Computed values

SevenNet-l3i5 (machine-learned potential) run on SrCuCl4 (I4/mcm) (remark: not the ground state) finished: arithmetic mean of the Voigt and Reuss shear moduli = 11.09 GPa, VRH Young's modulus = 29.99 GPa, elastic modulus C11 = 48.44 GPa, elastic modulus C12 = 24.65 GPa, elastic modulus C13 = 24.46 GPa, elastic modulus C33 = 63.07 GPa